Relaxed structures from a DFT study of these cases:
- MoCl5 adsorbed on a full inhibitor layer of butylsilane (bound by SiH3(nBu) → SiC4H11* + ½ H2; 5.6 per nm²) on bare TiN(100)
- the reaction MoCl5 → MoCl4* + Cl* at a full inhibitor layer of butylsilane (bound by SiH3(nBu) → SiC4H11* + ½ H2; 5.6 per nm²) on bare TiN(100)
- the reaction [C4H10Si]H* + MoCl5 → [C4H10Si]MoCl4* + HCl at a full inhibitor layer of butylsilane (bound by SiH3(nBu) → SiC4H11* + ½ H2; 5.6 per nm²) on bare TiN(100)
- MoCl5 adsorbed on a full inhibitor layer of butylsilane (bound by SiH3(nBu) → SiC4H11* + ½ H2; 5.6 per nm²), less one molecule per cell, on bare TiN(100)
- the reaction [C4H10Si]H* + MoCl5 → [C4H10Si]MoCl4* + HCl at a full inhibitor layer of butylsilane (bound by SiH3(nBu) → SiC4H11* + ½ H2; 5.6 per nm²), less one molecule per cell, on bare TiN(100)

They can include metastable forms and reference structures, such as a clean host or a free molecule. Learned potentials proposed many of the starting structures, and made any amorphous part.

A slab (C36Cl5H99MoN80Si9Ti80, net moment 0.9 μB), relaxed in r2SCAN+rVV10 with the first 80 atoms held:
310
Lattice="13.3585 0 0 0 13.3585 0 0 0 30" pbc="T T F"
N 0 0 6
N 6.679 0 6
Ti 4.676 0.668 6
Ti 11.355 0.668 6
N 2.672 1.336 6
N 9.351 1.336 6
Ti 0.668 2.004 6
Ti 7.347 2.004 6
N 5.343 2.672 6
N 12.023 2.672 6
Ti 3.34 3.34 6
Ti 10.019 3.34 6
N 1.336 4.008 6
N 8.015 4.008 6
Ti 6.011 4.676 6
Ti 12.691 4.676 6
N 4.008 5.343 6
N 10.687 5.343 6
Ti 2.004 6.011 6
Ti 8.683 6.011 6
N 0 6.679 6
N 6.679 6.679 6
Ti 4.676 7.347 6
Ti 11.355 7.347 6
N 2.672 8.015 6
N 9.351 8.015 6
Ti 0.668 8.683 6
Ti 7.347 8.683 6
N 5.343 9.351 6
N 12.023 9.351 6
Ti 3.34 10.019 6
Ti 10.019 10.019 6
N 1.336 10.687 6
N 8.015 10.687 6
Ti 6.011 11.355 6
Ti 12.691 11.355 6
N 4.008 12.023 6
N 10.687 12.023 6
Ti 2.004 12.691 6
Ti 8.683 12.691 6
Ti 0 0 8.112
Ti 6.679 0 8.112
N 4.676 0.668 8.112
N 11.355 0.668 8.112
Ti 2.672 1.336 8.112
Ti 9.351 1.336 8.112
N 0.668 2.004 8.112
N 7.347 2.004 8.112
Ti 5.343 2.672 8.112
Ti 12.023 2.672 8.112
N 3.34 3.34 8.112
N 10.019 3.34 8.112
Ti 1.336 4.008 8.112
Ti 8.015 4.008 8.112
N 6.011 4.676 8.112
N 12.691 4.676 8.112
Ti 4.008 5.343 8.112
Ti 10.687 5.343 8.112
N 2.004 6.011 8.112
N 8.683 6.011 8.112
Ti 0 6.679 8.112
Ti 6.679 6.679 8.112
N 4.676 7.347 8.112
N 11.355 7.347 8.112
Ti 2.672 8.015 8.112
Ti 9.351 8.015 8.112
N 0.668 8.683 8.112
N 7.347 8.683 8.112
Ti 5.343 9.351 8.112
Ti 12.023 9.351 8.112
N 3.34 10.019 8.112
N 10.019 10.019 8.112
Ti 1.336 10.687 8.112
Ti 8.015 10.687 8.112
N 6.011 11.355 8.112
N 12.691 11.355 8.112
Ti 4.008 12.023 8.112
Ti 10.687 12.023 8.112
N 2.004 12.691 8.112
N 8.683 12.691 8.112
Ti 4.694 0.682 10.22
Ti 11.379 0.66 10.239
N 9.349 1.324 10.246
Ti 0.67 1.997 10.24
N 12.027 2.674 10.231
Ti 10 3.324 10.229
Ti 3.329 3.356 10.23
N 1.338 4.015 10.243
Ti 6.001 4.653 10.212
Ti 12.704 4.675 10.233
N 10.691 5.343 10.237
N 3.998 5.35 10.244
Ti 1.994 6.04 10.241
Ti 8.684 6 10.2
N 6.671 6.68 10.231
N 13.353 6.685 10.237
Ti 4.649 7.343 10.209
Ti 11.36 7.372 10.225
N 2.664 8.019 10.231
N 9.358 8.01 10.218
Ti 0.666 8.691 10.235
Ti 7.37 8.71 10.197
N 5.336 9.359 10.236
Ti 3.309 10.013 10.215
N 1.334 10.695 10.24
Ti 12.694 11.347 10.243
Ti 6.065 11.357 10.237
N 4.009 12.023 10.246
N 10.688 12.024 10.234
Ti 1.981 12.709 10.232
Ti 8.677 12.689 10.235
N 6.687 0.001 10.285
N 2.676 1.342 10.255
Ti 7.334 2.001 10.339
N 5.345 2.673 10.269
N 8.006 4.004 10.256
N 12.017 9.352 10.252
Ti 9.998 10.033 10.251
N 8.025 10.696 10.295
N 0.004 13.354 10.256
Ti 10.689 5.315 12.248
Ti 6.667 6.681 12.223
N 7.311 8.619 12.216
Ti 5.319 9.347 12.221
Ti 3.981 11.996 12.225
N 4.648 0.656 12.29
N 11.377 0.674 12.336
Ti 2.697 1.35 12.311
Ti 9.456 1.422 12.284
Ti 12.061 2.684 12.271
N 3.328 3.373 12.343
N 10.022 3.363 12.326
Ti 1.333 4.014 12.285
N 5.976 4.71 12.317
N 12.694 4.685 12.341
Ti 3.99 5.39 12.31
N 1.976 6.014 12.304
N 8.681 6.011 12.275
Ti 13.333 6.693 12.308
N 11.33 7.321 12.294
N 4.695 7.368 12.286
Ti 9.353 7.991 12.27
N 0.688 8.698 12.327
Ti 1.316 10.709 12.323
N 6.003 11.311 12.341
N 12.675 11.329 12.323
Ti 10.762 11.988 12.274
N 2.04 12.705 12.329
Ti 0.028 0.025 12.404
Ti 6.566 0.013 12.407
N 0.678 2.012 12.397
N 7.328 2.02 12.412
Ti 5.295 2.717 12.381
Ti 7.974 4.07 12.375
Ti 2.666 8.059 12.353
Ti 12.022 9.322 12.404
N 3.343 10.03 12.373
N 10.023 10.002 12.363
Ti 7.992 10.536 12.62
N 8.696 12.726 12.653
H 9.027 7.779 14.159
H 10.588 12.069 14.235
H 11.717 2.663 14.307
H 13.12 6.868 14.295
H 1.17 10.914 14.291
H 8.435 10.947 14.346
H 3.395 1.564 14.426
H 1.562 4.221 14.352
H 3.886 5.772 14.359
Si 9.095 12.386 14.395
H 6.718 7.76 14.545
Mo 6.914 2.094 14.551
H 11.227 5.033 14.584
Si 7.89 8.733 14.614
Cl 9.441 1.393 14.694
Si 3.077 7.069 14.702
Cl 7.83 4.352 14.785
Si 12.339 8.151 14.767
Si 0.292 12.136 14.768
Cl 6.235 13.111 14.809
Si 11.865 3.845 15.24
H 12.453 11.342 15.204
Si 4.436 2.342 15.304
H 3.797 3.692 15.312
H 1.868 6.407 15.27
H 11.147 7.416 15.317
Si 0.815 3.767 15.58
H 1.049 2.295 15.657
H 3.049 9.76 15.91
H 4.798 9.801 15.861
H 5.055 7.483 16.145
H 0.752 9.338 16.072
C 4.013 7.805 16.172
H 2.07 13.103 16.234
C 13.353 8.586 16.316
C 9.025 12.284 16.299
C 8.48 8.719 16.416
H 9.461 9.21 16.448
C 3.946 9.323 16.368
C 1.21 12.449 16.4
H 9.244 11.221 16.459
H 0.545 7.688 16.625
H 8.005 12.457 16.644
H 11.011 13.053 16.643
H 9.945 3.254 16.712
H 8.683 7.665 16.651
H 1.619 11.483 16.722
H 4.396 0.454 16.825
H 2.917 1.372 16.902
C 4.006 1.47 16.95
C 10.987 3.548 16.865
Cl 7.271 2.053 16.959
H 2.542 4.688 17.05
H 9.72 0.806 17.084
C 1.456 4.589 17.137
H 3.587 7.314 17.055
C 10.018 13.117 17.102
H 13.212 0.586 17.206
H 1.062 5.608 17.198
H 11.962 9.994 17.204
H 7.213 10.312 17.173
H 10.389 5.581 17.263
H 11.477 2.715 17.387
Cl 5.319 5.06 17.4
H 6.629 8.698 17.501
C 12.488 9.07 17.482
C 7.538 9.306 17.462
C 0.318 12.997 17.516
C 11.05 4.829 17.709
H 12.054 5.275 17.689
H 8.154 5.385 17.719
H 11.706 8.328 17.696
H 3.513 11.777 17.732
H 12.848 12.299 17.689
H 5.233 11.419 17.756
C 3.975 9.66 17.857
C 4.264 11.114 18.163
C 4.399 1.98 18.348
H 5.285 2.606 18.306
H 4.726 9.029 18.343
H 3.014 9.363 18.295
H 1.561 2.816 18.37
C 1.109 3.813 18.41
H 0.028 3.649 18.487
H 0.704 10.074 18.544
Si 6.948 5.549 18.559
H 10.357 11.626 18.623
C 10.1 12.689 18.565
H 1.864 0.585 18.663
C 13.302 9.312 18.749
H 3.6 2.613 18.753
C 8.174 9.363 18.848
H 9.021 10.056 18.819
C 1.063 13.217 18.829
H 5.492 0.229 18.879
H 6.765 6.976 18.906
H 7.96 12.464 18.9
H 0.493 8.394 18.992
H 10.927 13.229 19.033
H 8.603 8.381 19.078
H 1.563 12.284 19.116
H 9.667 4.107 19.179
C 10.648 4.594 19.16
H 4.288 11.297 19.238
H 8.6 0.68 19.342
C 4.679 0.827 19.306
C 8.82 12.968 19.344
H 3.81 0.169 19.357
H 2.656 4.774 19.545
H 9.916 6.599 19.528
H 11.347 3.883 19.616
H 13.001 1.249 19.699
C 1.589 4.548 19.657
H 1.077 5.516 19.713
H 6.739 10.73 19.734
H 11.947 10.682 19.741
H 7.214 3.529 19.948
C 12.453 9.735 19.94
C 7.205 9.767 19.949
C 0.172 0.33 19.968
C 10.621 5.885 19.963
H 11.605 6.364 19.964
C 7.001 4.585 20.145
H 6.404 9.031 20.054
H 11.682 8.991 20.156
H 12.781 12.934 20.22
H 8.901 12.634 20.38
H 4.921 4.173 20.545
C 5.065 1.268 20.708
H 5.977 1.867 20.691
H 7.868 4.978 20.693
H 13.058 9.866 20.839
H 0.751 0.535 20.87
H 1.914 2.819 20.918
C 1.357 3.759 20.937
H 7.711 9.85 20.913
C 5.736 4.75 20.994
H 10.331 5.716 21.002
H 5.406 5.797 20.979
H 0.301 3.51 21.063
H 4.279 1.875 21.168
H 5.245 0.411 21.36
H 1.676 4.321 21.816
C 5.932 4.323 22.444
H 6.298 3.292 22.472
H 3.877 3.786 22.866
H 6.72 4.941 22.889
H 4.271 5.461 23.25
C 4.656 4.439 23.266
H 4.82 4.161 24.308

A slab (C36Cl4H98MoN80Si9Ti80, net moment 1.1 μB), relaxed in r2SCAN+rVV10 with the first 80 atoms held:
308
Lattice="13.3585 0 0 0 13.3585 0 0 0 30" pbc="T T F"
N 0 0 6
N 6.679 0 6
Ti 4.676 0.668 6
Ti 11.355 0.668 6
N 2.672 1.336 6
N 9.351 1.336 6
Ti 0.668 2.004 6
Ti 7.347 2.004 6
N 5.343 2.672 6
N 12.023 2.672 6
Ti 3.34 3.34 6
Ti 10.019 3.34 6
N 1.336 4.008 6
N 8.015 4.008 6
Ti 6.011 4.676 6
Ti 12.691 4.676 6
N 4.008 5.343 6
N 10.687 5.343 6
Ti 2.004 6.011 6
Ti 8.683 6.011 6
N 0 6.679 6
N 6.679 6.679 6
Ti 4.676 7.347 6
Ti 11.355 7.347 6
N 2.672 8.015 6
N 9.351 8.015 6
Ti 0.668 8.683 6
Ti 7.347 8.683 6
N 5.343 9.351 6
N 12.023 9.351 6
Ti 3.34 10.019 6
Ti 10.019 10.019 6
N 1.336 10.687 6
N 8.015 10.687 6
Ti 6.011 11.355 6
Ti 12.691 11.355 6
N 4.008 12.023 6
N 10.687 12.023 6
Ti 2.004 12.691 6
Ti 8.683 12.691 6
Ti 0 0 8.112
Ti 6.679 0 8.112
N 4.676 0.668 8.112
N 11.355 0.668 8.112
Ti 2.672 1.336 8.112
Ti 9.351 1.336 8.112
N 0.668 2.004 8.112
N 7.347 2.004 8.112
Ti 5.343 2.672 8.112
Ti 12.023 2.672 8.112
N 3.34 3.34 8.112
N 10.019 3.34 8.112
Ti 1.336 4.008 8.112
Ti 8.015 4.008 8.112
N 6.011 4.676 8.112
N 12.691 4.676 8.112
Ti 4.008 5.343 8.112
Ti 10.687 5.343 8.112
N 2.004 6.011 8.112
N 8.683 6.011 8.112
Ti 0 6.679 8.112
Ti 6.679 6.679 8.112
N 4.676 7.347 8.112
N 11.355 7.347 8.112
Ti 2.672 8.015 8.112
Ti 9.351 8.015 8.112
N 0.668 8.683 8.112
N 7.347 8.683 8.112
Ti 5.343 9.351 8.112
Ti 12.023 9.351 8.112
N 3.34 10.019 8.112
N 10.019 10.019 8.112
Ti 1.336 10.687 8.112
Ti 8.015 10.687 8.112
N 6.011 11.355 8.112
N 12.691 11.355 8.112
Ti 4.008 12.023 8.112
Ti 10.687 12.023 8.112
N 2.004 12.691 8.112
N 8.683 12.691 8.112
Ti 4.666 0.681 10.245
Ti 11.35 0.677 10.25
Ti 0.663 2.016 10.244
Ti 7.349 2.008 10.249
N 5.344 2.672 10.249
N 12.019 2.678 10.243
Ti 3.339 3.349 10.243
Ti 10.013 3.343 10.241
N 1.336 4.013 10.239
Ti 6.009 4.681 10.231
Ti 12.682 4.683 10.232
N 4.002 5.35 10.243
Ti 1.994 6.022 10.232
Ti 8.689 6.016 10.244
N 6.683 6.677 10.241
N 13.352 6.688 10.245
Ti 4.674 7.343 10.226
Ti 11.349 7.361 10.24
N 2.671 8.014 10.241
Ti 0.662 8.695 10.232
Ti 7.362 8.686 10.218
N 5.342 9.36 10.247
Ti 3.32 10.02 10.212
N 1.33 10.694 10.248
N 8.018 10.692 10.242
Ti 6.017 11.378 10.231
Ti 12.689 11.353 10.25
Ti 8.685 12.703 10.234
N 0.001 0.004 10.275
N 6.675 0.013 10.253
N 2.666 1.342 10.254
N 9.351 1.337 10.259
N 8.012 4.015 10.253
N 10.685 5.343 10.261
N 9.353 8.026 10.251
N 12.021 9.354 10.272
Ti 10.028 10.035 10.251
N 4.006 12.027 10.261
N 10.691 12.032 10.252
Ti 2.007 12.691 10.264
Ti 5.345 9.357 12.243
Ti 0.01 0.01 12.34
Ti 6.655 0.027 12.332
N 4.643 0.653 12.304
N 11.383 0.689 12.328
Ti 2.654 1.356 12.322
N 0.646 2.011 12.316
N 7.374 2.024 12.333
Ti 12.01 2.685 12.318
N 9.985 3.323 12.309
N 3.37 3.365 12.314
Ti 8.003 4.027 12.329
N 5.979 4.664 12.307
N 12.713 4.698 12.324
Ti 3.992 5.376 12.317
N 1.973 6.01 12.304
N 8.712 6.034 12.328
Ti 13.343 6.7 12.325
N 11.323 7.336 12.299
N 4.707 7.371 12.313
Ti 9.328 8.043 12.324
N 0.681 8.684 12.298
N 7.317 8.672 12.27
N 3.347 10.002 12.291
N 10.043 10.039 12.335
Ti 1.337 10.692 12.33
N 6.022 11.361 12.33
Ti 10.696 12.035 12.337
N 8.654 12.682 12.313
Ti 9.349 1.338 12.411
Ti 5.339 2.699 12.388
Ti 1.325 4.041 12.363
Ti 10.687 5.35 12.414
Ti 6.676 6.692 12.367
Ti 2.671 8.031 12.368
Ti 12.017 9.35 12.426
Ti 8.005 10.731 12.359
N 12.685 11.358 12.383
Ti 4.011 12.004 12.352
N 2.008 12.693 12.38
H 11.788 2.796 14.249
H 6.447 0.269 14.336
H 2.459 1.734 14.318
H 7.799 4.282 14.34
H 3.787 5.663 14.267
H 13.1 6.803 14.272
H 8.951 8.292 14.302
H 10.515 12.222 14.293
Si 5.654 1.559 14.736
Si 1.851 3.128 14.744
Si 7.012 5.582 14.718
Si 3.097 6.986 14.737
Si 8.14 9.575 14.687
Si 9.699 0.129 14.772
Si 11.013 4.072 14.751
Si 12.184 7.965 14.818
Cl 1.344 10.245 14.779
Cl 4.364 11.456 14.835
H 10.928 7.157 15.005
H 6.818 8.931 14.993
H 2.421 13.007 15.017
H 4.41 0.904 15.242
H 5.775 4.923 15.231
H 9.794 3.351 15.25
H 8.489 12.748 15.255
Si 0.864 0.04 15.42
H 0.65 2.504 15.399
H 1.923 6.362 15.43
H 5.194 7.996 15.46
H 3.753 4.336 15.833
H 9.001 6.312 16.04
C 4.376 7.531 16.022
H 7.625 2.183 16.13
H 12.908 5.018 16.098
H 11.444 1.268 16.187
C 3.026 3.591 16.168
C 7.921 6.269 16.228
C 6.54 2.192 16.278
C 12.067 4.346 16.303
H 7.595 7.314 16.302
H 9.702 10.711 16.273
Mo 2.398 11.767 16.282
C 10.682 0.5 16.361
H 3.621 2.702 16.411
H 6.268 3.25 16.353
C 8.872 10.003 16.371
H 12.519 3.367 16.501
H 4.804 6.623 16.469
C 12.901 8.005 16.581
H 0.479 8.562 16.627
H 11.223 12.933 16.609
H 13.151 6.961 16.811
H 9.296 9.081 16.784
H 3.292 9.27 16.759
H 2.214 1.481 16.942
H 7.393 11.485 16.954
C 1.588 0.609 17.122
C 3.932 8.466 17.151
H 1.908 5.089 17.26
C 7.808 10.54 17.329
H 9.372 1.889 17.384
C 2.31 4.084 17.43
H 6.959 9.844 17.364
C 9.786 0.887 17.545
H 10.96 5.811 17.462
H 11.729 9.593 17.468
H 8.926 0.207 17.595
H 6.591 0.493 17.632
H 5.05 1.287 17.563
C 6.128 1.485 17.571
H 8.087 4.583 17.58
C 11.31 4.777 17.558
H 6.533 5.379 17.625
C 7.612 5.57 17.55
H 10.969 8.016 17.561
C 11.935 8.531 17.642
H 4.809 8.98 17.56
H 2.355 13.31 17.62
H 1.444 3.453 17.654
H 10.409 4.16 17.676
Cl 0.831 10.988 17.838
H 0.015 1.784 17.97
H 2.208 7.442 17.953
Cl 4.084 11.964 17.97
H 13.149 0.062 18.203
C 0.542 0.853 18.208
C 3.205 7.754 18.286
H 4.101 4.726 18.433
H 3.752 6.833 18.515
C 3.227 4.099 18.648
H 6.009 3.3 18.695
H 13.044 5.29 18.723
H 9.118 6.576 18.711
H 7.558 7.375 18.709
C 8.341 10.734 18.744
H 9.161 11.463 18.726
C 6.457 2.308 18.811
H 3.62 3.088 18.805
H 12.572 3.616 18.842
C 12.17 4.636 18.811
C 8.04 6.39 18.763
C 10.524 0.85 18.88
H 11.335 1.582 18.859
H 7.537 2.476 18.859
H 11.004 13.227 18.983
C 12.464 8.351 19.063
H 0.083 8.833 19.145
H 8.785 9.792 19.085
H 12.635 7.286 19.246
H 2.59 9.544 19.353
H 6.793 12.109 19.38
C 3.099 8.6 19.548
C 1.185 0.931 19.59
H 1.956 1.709 19.58
C 7.259 11.18 19.715
H 2.141 5.599 19.778
H 6.462 10.434 19.779
H 1.707 13.345 19.776
C 2.527 4.586 19.909
H 4.094 8.838 19.935
H 11.362 9.984 19.965
H 8.804 0.401 20.123
C 9.64 1.105 20.09
H 4.886 1.501 20.067
C 5.964 1.68 20.106
H 9.22 2.114 20.074
C 11.418 4.918 20.102
C 7.688 5.714 20.081
H 10.985 5.92 20.103
H 10.54 8.428 20.064
C 11.519 8.912 20.115
H 1.678 3.942 20.156
H 10.6 4.205 20.237
H 8.156 4.729 20.153
H 6.607 5.57 20.168
H 6.441 0.716 20.292
H 2.551 8.074 20.333
H 13.019 2.141 20.566
C 0.191 1.196 20.712
H 7.654 11.339 20.72
H 12.801 0.403 20.766
H 3.202 4.591 20.766
H 8.017 6.304 20.939
H 10.205 1 21.018
H 6.169 2.324 20.964
H 12.074 4.84 20.972
H 11.91 8.768 21.125
H 0.696 1.246 21.678

A slab (C36H99N80Si9Ti80), relaxed in r2SCAN+rVV10 with the first 80 atoms held:
304
Lattice="13.3585 0 0 0 13.3585 0 0 0 27.5" pbc="T T F"
N 0 0 6
N 6.679 0 6
Ti 4.676 0.668 6
Ti 11.355 0.668 6
N 2.672 1.336 6
N 9.351 1.336 6
Ti 0.668 2.004 6
Ti 7.347 2.004 6
N 5.343 2.672 6
N 12.023 2.672 6
Ti 3.34 3.34 6
Ti 10.019 3.34 6
N 1.336 4.008 6
N 8.015 4.008 6
Ti 6.011 4.676 6
Ti 12.691 4.676 6
N 4.008 5.343 6
N 10.687 5.343 6
Ti 2.004 6.011 6
Ti 8.683 6.011 6
N 0 6.679 6
N 6.679 6.679 6
Ti 4.676 7.347 6
Ti 11.355 7.347 6
N 2.672 8.015 6
N 9.351 8.015 6
Ti 0.668 8.683 6
Ti 7.347 8.683 6
N 5.343 9.351 6
N 12.023 9.351 6
Ti 3.34 10.019 6
Ti 10.019 10.019 6
N 1.336 10.687 6
N 8.015 10.687 6
Ti 6.011 11.355 6
Ti 12.691 11.355 6
N 4.008 12.023 6
N 10.687 12.023 6
Ti 2.004 12.691 6
Ti 8.683 12.691 6
Ti 0 0 8.112
Ti 6.679 0 8.112
N 4.676 0.668 8.112
N 11.355 0.668 8.112
Ti 2.672 1.336 8.112
Ti 9.351 1.336 8.112
N 0.668 2.004 8.112
N 7.347 2.004 8.112
Ti 5.343 2.672 8.112
Ti 12.023 2.672 8.112
N 3.34 3.34 8.112
N 10.019 3.34 8.112
Ti 1.336 4.008 8.112
Ti 8.015 4.008 8.112
N 6.011 4.676 8.112
N 12.691 4.676 8.112
Ti 4.008 5.343 8.112
Ti 10.687 5.343 8.112
N 2.004 6.011 8.112
N 8.683 6.011 8.112
Ti 0 6.679 8.112
Ti 6.679 6.679 8.112
N 4.676 7.347 8.112
N 11.355 7.347 8.112
Ti 2.672 8.015 8.112
Ti 9.351 8.015 8.112
N 0.668 8.683 8.112
N 7.347 8.683 8.112
Ti 5.343 9.351 8.112
Ti 12.023 9.351 8.112
N 3.34 10.019 8.112
N 10.019 10.019 8.112
Ti 1.336 10.687 8.112
Ti 8.015 10.687 8.112
N 6.011 11.355 8.112
N 12.691 11.355 8.112
Ti 4.008 12.023 8.112
Ti 10.687 12.023 8.112
N 2.004 12.691 8.112
N 8.683 12.691 8.112
N 6.676 0.011 10.242
Ti 4.676 0.699 10.231
Ti 11.361 0.675 10.247
N 2.668 1.348 10.24
Ti 0.663 2.013 10.242
Ti 7.349 2.006 10.248
N 12.019 2.681 10.247
Ti 10.012 3.345 10.243
Ti 3.336 3.354 10.245
N 8.012 4.014 10.248
Ti 6.008 4.674 10.243
Ti 12.691 4.684 10.243
N 4.003 5.35 10.246
Ti 1.998 6.029 10.247
Ti 8.684 6.017 10.243
N 6.68 6.674 10.249
N 13.353 6.69 10.248
Ti 4.676 7.339 10.233
Ti 11.348 7.356 10.242
N 9.352 8.024 10.248
Ti 0.667 8.694 10.243
Ti 7.355 8.68 10.225
N 5.34 9.359 10.248
Ti 3.315 10.007 10.225
Ti 10.013 10.034 10.247
N 1.332 10.696 10.239
N 8.018 10.688 10.248
Ti 6.039 11.368 10.225
Ti 12.691 11.357 10.243
N 4.006 12.029 10.247
N 10.686 12.032 10.247
Ti 1.981 12.71 10.233
Ti 8.678 12.704 10.239
N 13.355 0.002 10.257
N 9.354 1.336 10.259
N 5.345 2.676 10.258
N 1.336 4.012 10.255
N 10.687 5.343 10.255
N 2.672 8.014 10.251
N 12.02 9.353 10.256
Ti 5.339 9.363 12.243
Ti 4.008 12.024 12.23
Ti 6.661 0.012 12.324
N 4.645 0.655 12.301
N 11.388 0.687 12.329
Ti 2.659 1.362 12.315
N 0.64 1.993 12.317
N 7.374 2.019 12.334
Ti 12.012 2.689 12.324
N 9.989 3.326 12.317
N 3.368 3.36 12.328
Ti 8.002 4.024 12.327
N 5.98 4.66 12.317
N 12.718 4.699 12.327
Ti 3.994 5.365 12.323
N 1.973 6.004 12.323
N 8.709 6.031 12.328
Ti 13.345 6.704 12.326
N 11.321 7.338 12.314
N 4.708 7.37 12.319
Ti 9.333 8.038 12.322
N 0.696 8.706 12.326
N 7.312 8.668 12.29
N 10.04 10.04 12.335
Ti 1.339 10.703 12.319
N 12.665 11.344 12.324
Ti 10.676 12.04 12.328
N 2.038 12.712 12.31
N 8.651 12.678 12.318
Ti 0.008 0.002 12.408
Ti 9.35 1.343 12.406
Ti 5.342 2.672 12.412
Ti 1.331 4.026 12.398
Ti 10.683 5.357 12.397
Ti 6.677 6.684 12.39
Ti 2.672 8.043 12.387
Ti 12.015 9.371 12.396
N 3.347 10.034 12.383
Ti 8.002 10.712 12.38
N 5.997 11.36 12.372
H 1.23 10.877 14.249
H 6.5 0.176 14.27
H 2.504 1.571 14.257
H 11.842 2.901 14.265
H 7.816 4.234 14.273
H 3.821 5.612 14.276
H 13.134 6.919 14.279
H 9.03 8.245 14.286
H 10.537 12.233 14.27
Si 1.762 2.868 14.747
Si 11.095 4.196 14.749
Si 3.08 6.916 14.73
Si 8.259 9.538 14.715
Si 9.814 0.184 14.763
Si 5.764 1.476 14.769
Si 7.079 5.536 14.751
Si 12.36 8.202 14.753
Si 0.514 12.188 14.754
H 6.992 8.877 15.188
H 9.91 3.487 15.33
H 5.889 4.845 15.345
H 11.151 7.494 15.289
H 4.602 0.737 15.373
H 0.59 2.154 15.35
H 1.903 6.24 15.363
H 12.722 11.48 15.403
H 8.645 12.838 15.378
H 5.124 7.914 15.724
H 11.826 1.21 15.822
H 7.745 2.528 15.834
H 3.729 3.952 15.809
H 2.558 13.216 15.755
H 13.048 5.266 15.857
H 9.043 6.596 15.861
H 0.89 9.274 15.964
H 10.05 10.657 16.012
C 4.231 7.431 16.139
C 1.754 12.579 16.143
C 10.994 0.599 16.194
C 6.925 1.904 16.21
C 2.92 3.313 16.182
C 12.232 4.623 16.207
C 8.214 5.968 16.208
C 0.059 8.627 16.267
C 9.219 9.994 16.277
H 2.229 11.631 16.431
H 7.384 0.961 16.531
H 3.395 2.379 16.504
H 12.702 3.681 16.515
H 8.667 5.023 16.532
H 11.437 13.005 16.513
H 4.585 6.512 16.622
H 0.511 7.69 16.613
H 9.669 9.08 16.681
H 3.23 9.266 16.721
H 7.826 11.525 16.919
H 0.632 0.803 17.104
H 9.891 2.224 17.112
H 5.764 3.498 17.111
H 1.742 4.896 17.078
H 11.074 6.203 17.133
H 7.082 7.582 17.107
H 12.164 10.197 17.08
C 3.586 8.338 17.187
C 8.339 10.651 17.341
C 10.347 1.273 17.404
C 6.266 2.575 17.416
C 2.245 3.974 17.385
C 11.545 5.256 17.417
C 7.52 6.624 17.403
C 12.647 9.274 17.418
C 1.133 13.227 17.381
H 2.694 7.849 17.6
H 7.549 9.954 17.645
H 6.68 5.998 17.731
H 11.834 8.609 17.74
H 9.525 0.648 17.778
H 5.482 1.921 17.817
H 1.457 3.315 17.773
H 10.731 4.605 17.762
H 0.349 12.573 17.784
H 5.413 9.196 17.919
H 2.929 0.822 18.076
H 8.042 3.556 18.117
H 4.034 4.919 18.098
H 12.147 2.162 18.167
H 13.325 6.147 18.215
H 9.305 7.466 18.249
C 4.536 8.682 18.329
H 1.014 10.221 18.274
H 9.94 11.749 18.257
C 2.152 0.16 18.478
C 11.339 1.519 18.537
C 7.267 2.895 18.523
C 3.23 4.293 18.505
C 12.511 5.504 18.571
C 8.464 6.845 18.581
C 0.18 9.594 18.612
C 9.126 11.086 18.573
H 11.815 0.57 18.81
H 7.784 1.976 18.817
H 3.711 3.366 18.834
H 4.909 7.75 18.77
H 2.661 12.587 18.751
H 12.982 4.556 18.852
H 8.9 5.883 18.874
H 0.632 8.665 18.982
H 9.607 10.207 19.018
H 3.53 10.484 18.991
H 7.782 12.675 19.181
H 2.14 5.944 19.398
C 3.892 9.541 19.407
H 12.347 11.228 19.393
H 1.032 1.729 19.475
H 10.229 3.102 19.525
H 6.124 4.47 19.485
H 11.4 7.095 19.544
H 7.382 8.472 19.526
C 8.257 11.786 19.608
C 1.528 0.786 19.718
C 6.635 3.541 19.748
C 2.595 4.995 19.697
C 12.793 10.292 19.741
C 10.702 2.147 19.769
C 11.861 6.136 19.793
C 7.796 7.494 19.784
H 3.038 9.029 19.859
H 7.46 11.128 19.962
H 1.81 4.381 20.146
H 11.981 9.666 20.122
H 0.775 0.122 20.153
H 9.928 1.496 20.184
H 5.895 2.878 20.205
H 11.078 5.492 20.202
H 6.974 6.877 20.158
H 4.6 9.78 20.204
H 2.276 0.991 20.487
H 7.385 3.775 20.507
H 3.334 5.21 20.471
H 8.838 12.102 20.477
H 11.441 2.33 20.552
H 12.593 6.313 20.584
H 8.504 7.637 20.603
H 0.097 10.527 20.576
